| formula | case | theory | remark | result |
|---|---|---|---|---|
| Ga2O3 in the amorphous phase | O atom (bonded to 3 Ga; 3.44 Å from the defect) at an O vacancy (charge 0; the missing O was bonded to 3 Ga; nearest metals Ga at 1.5 Å, Ga at 1.6 Å, Ga at 2.2 Å, Ga at 3.4 Å and Ga at 3.5 Å) | DFT (r2SCAN) | not checked against measurements; a learned potential made the glass; with the core hole its sign may differ | O 1s binding energy shift in the initial-state approximation, relative to the O mean in the pristine film 0.15 eV; initial-state ΔBE(O 1s) vs. the same atom without the defect 0.02 eV |
| dehydrated amorphous SiO2 with 1.4 free OH groups per nm² and strained, exposed Si atoms | reaction BuSH → SBu* + H* (by S-H scission, opening one of the surface's Si-O bonds; BuSH = butanethiol), 1.45 nm² surface unit cell | optB88-vdW//r2SCAN+rVV10 | not checked against measurements; one patch of a glass that a learned potential made; the slab has a lower form | adsorbed-product state energy with respect to the isolated reactants -2.08 eV |
| NiAs-type NiBi | (0001) surface orientation, in-plane transport direction orthogonal to [11-20], no grain boundaries, purely diffuse surface scattering | r2SCAN + a Boltzmann size-effect model | not checked against measurements; its bulk resistivity comes from a calculation that missed its lab check | electrical resistivity at T = 295 K for a square cross-section interconnect line with 5 nm width 28.0 μΩ cm; electrical resistivity at T = 295 K for a square cross-section interconnect line with 10 nm width 18.7 μΩ cm; electrical resistivity at T = 295 K for a square cross-section interconnect line with 20 nm width 13.9 μΩ cm |
| the reaction Ni(iPr-dad)* → Ni* + iPr-dad* on Al/Ni-terminated NiAl(110) | iPr-dad: 1,4-diisopropyl-1,4-diazabutadiene | harmonic transition-state theory on r2SCAN+rVV10//rev-vdW-DF2 | the same calculation in rev-vdW-DF2 missed its lab check on barriers; only an estimate, as no saddle converged | log10 k_f(200 °C) in s⁻¹ 7.9; log10 k_f(300 °C) in s⁻¹ 8.5; log10 k_f(400 °C) in s⁻¹ 8.9; lg(k_rev/s⁻¹) at 300 °C, site-normalised, unit coverages 11.6 |
| 2×2-reconstructed GaN(0001) with N adatoms and H termination outside the reaction site | reaction NH2* + H* → NH3(g) (recombinative desorption) at an adatom and the nearest rest atom (N-H and Ga-NH2), surface cell area 1.05 nm² | transition-state theory on r2SCAN+rVV10 | this method missed its lab check on barriers; the products lie above the transition state | lg(k/s⁻¹) at 700 °C 3.3; lg(k/s⁻¹) at 900 °C 4.8; lg(k/s⁻¹) at 1100 °C 5.9 |
| gas-phase formation of IrCl(CO)3 and SiH2ClCH2CHCH2 from Ir(CH2CHCH2)(CO)3 and SiH2Cl2 via ligand exchange | - | ωB97X-D3(BJ) | - | entropy of activation at 298 K with respect to the free reactants (singlet channel, 1 bar standard state) -182.8 J/(mol K); ZPE contribution to ΔH‡ relative to the separated reactants on the singlet surface 4.0 kJ/mol |
| reaction SiF* + H* → HF* + Si* on Si-terminated Mo3Si(110) | - | r2SCAN+rVV10//rev-vdW-DF2 | not checked against measurements | ΔE_rxn (species adsorbed separately) 1.06 eV |
| monoclinic-phase (001) HfO2 on top of a-SiO2 | O atom (bonded to 4 Hf at 2.15 to 2.32 Å; 5.4 Å into the monoclinic HfO2 from the interface) in a stack | hybrid DFT (HSE06) | one small model of the interface | IAO partial charge on O in the ground state -0.81 e |